With HSE06-D3(BJ)//r2SCAN+rVV10, we obtain for the reaction [C6H4N3]* + MoO2Cl2 → Cl* + [C6H4N3]MoO2Cl at a full inhibitor layer of benzotriazole (bound by benzotriazole + OH* → C6H4N3* + H2O; 3.6 per nm²), less one molecule per cell, on amorphous Al₂O₃ film surface with an areal OH density of 7.2/nm² (surface cell area 1.11 nm²) (remark: not checked against measurements; from a constrained structure, not a true saddle; one patch of a glass that a learned potential made; the slab has a lower form) an apparent barrier (transition state vs. separated reactants) of 0.50 eV and an activation barrier relative to the adsorbed state of 1.89 eV.

Calculations on the reaction [C4H10O3P]H* + Hf(MeCp)2Me(OMe) → [C4H10O3P]Hf(MeCp)2(OMe)* + CH4 (Hf(MeCp)2Me(OMe) = methoxo(methyl)bis(methylcyclopentadienyl)hafnium) at a full inhibitor layer of butylphosphonic acid (bound by BuPO3H2 → PC4H10O3* + ½ H2; 5.4 per nm²), less one molecule per cell, on W(110) (clean surface) (surface cell area 1.48 nm²) with rev-vdW-DF2//r2SCAN+rVV10 (remark: not checked against measurements; the reference layer relaxed to a lower form) yield an apparent barrier (transition state vs. separated reactants) of 1.11 eV and an activation barrier relative to the adsorbed state of 1.69 eV.

Calculations on the reaction O-H* + MoCl5 → O-MoCl4* + HCl at a full inhibitor layer of butyl(dimethylamino)dimethylsilane (bound by SiMe2(nBu)(NMe2) + H* → SiC6H15* + C2H7N; 2.1 per nm²) on amorphous SiO2 with 4.1 OH per nm² (1.45 nm² cell) with rev-vdW-DF2//r2SCAN+rVV10 (remark: not checked against measurements; from a constrained structure, not a true saddle; one patch of a glass that a learned potential made; the slab has a lower form) yield an apparent barrier (transition state vs. separated reactants) of 0.65 eV, an activation barrier relative to the adsorbed state of 1.25 eV and a ΔETS = ETS(with inhibitor) − ETS(without inhibitor), best site on each surface of 0.95 eV.

With HSE06-D3(BJ)//r2SCAN+rVV10, we obtain for the reaction HfCl4 → HfCl3* + Cl* at a full inhibitor layer of iodoethane (bound by EtI → C2H5* + I*; 1.7 per nm²) on amorphous HfO₂ film surface with an areal OH density of 6.7/nm² (surface cell area 1.19 nm²) (remark: not checked against measurements; one patch of a glass that a learned potential made) an apparent barrier (transition state vs. separated reactants) of -0.93 eV, an activation barrier relative to the adsorbed state of 0.98 eV, a ΔETS = ETS(with inhibitor) − ETS(without inhibitor), best site on each surface of 1.44 eV and a reaction energy with the products still adsorbed, referenced to the separated reactants of -1.39 eV.

With optB88-vdW//r2SCAN+rVV10, we obtain for the reaction N-[C6H12BO2]* + MoO2Cl2 → N-MoOCl2(O[C6H12BO2])* at a full inhibitor layer of pinacolborane (bound by HBpin + H* → BC6H12O2* + H2; 1.7 per nm²), less one molecule per cell, on amorphous Si3N4 with 4.3 NH2 and 4.3 NH per nm² (1.16 nm² cell) (remark: not checked against measurements; its edge-sharing tetrahedra may be unusually reactive; one patch of a glass that a learned potential made; the slab has a lower form) an apparent barrier (transition state vs. separated reactants) of 0.69 eV, an activation barrier relative to the adsorbed state of 2.19 eV and a reaction energy with the products still adsorbed, referenced to the separated reactants of -1.18 eV.

With r2SCAN+rVV10, we obtain for the reaction [C4H9S]* + Ru(tmm)(CO)3 → [C4H9S]Ru(tmm)(CO)2* + CO (Ru(tmm)(CO)3 = tricarbonyl(trimethylenemethane)ruthenium) at a full inhibitor layer of butanethiol (bound by BuSH → C4H9S* + ½ H2; 5.7 per nm²) on Ru(0001) (clean surface) (surface cell area 1.57 nm²) (remark: not checked against measurements; from a constrained structure, not a true saddle) an apparent barrier (transition state vs. separated reactants) of 6.05 eV and an activation barrier relative to the adsorbed state of 6.45 eV.

Calculations on the reaction [C2H5O]* + RuCp2 → C5H5* + [C2H5O]Ru(C5H5) (RuCp2 = bis(cyclopentadienyl)ruthenium) at a full inhibitor layer of ethanol (bound by EtOH → C2H5O* + ½ H2; 4.7 per nm²), less one molecule per cell, on Cu(111) (clean surface) (surface cell area 1.48 nm²) with r2SCAN+rVV10 (remark: not checked against measurements; a lower path may exist; an inhibitor lifts off the surface, over an unknown barrier; from a constrained structure, not a true saddle; the true top may be higher) yield an apparent barrier (transition state vs. separated reactants) of 2.17 eV and an activation barrier relative to the adsorbed state of 2.89 eV.

Calculations on the reaction Si-O + H2O → Si-OH + H-O of one molecule with one Si-O bond in amorphous HfSiO4 (lowest found in a search over such bonds) with r2SCAN+rVV10 (remark: barely checked against measurements; a learned potential made the glass; probably about 0.2 eV too low, to judge by coupled cluster on molecules; the search is unsure in glasses with a metal; the attacked bond doesn't fully break) yield a TS energy (relative to the isolated molecule and bare glass) of -0.43 eV.

Calculations on the reaction RuO4 → RuO3* + O* at a full inhibitor layer of trichloro(propyl)silane (bound by Si(nPr)Cl3 → SiC3H7Cl2* + Cl*; 1.7 per nm²) on clean TiN (100) facet (surface cell area 1.78 nm²) with r2SCAN+rVV10 (remark: not checked against measurements; its electronic state is in doubt) yield an apparent barrier (transition state vs. separated reactants) of -4.49 eV, an activation barrier relative to the adsorbed state of 1.78 eV, a ΔETS = ETS(with inhibitor) − ETS(without inhibitor), best site on each surface of 2.49 eV and a reaction energy with the products still adsorbed, referenced to the separated reactants of -4.96 eV.